Calculated properties

Formula  Space group  System  Theory  Result
ZrMgN2  I4_1/amd, tetragonal  Al substitutional on Mg  HSE06 hybrid DFT  transition level ε(0/+) measured from the VBM 1.60 eV; donor ionization energy (0/+) 0.00 eV
Ir3Mo  P6_3/mmc, hexagonal  neutral Mo vacancy, Mo-rich  r2SCAN meta-GGA  unrelaxed defect formation energy 2.57 eV; net moment change 0.0 μ_B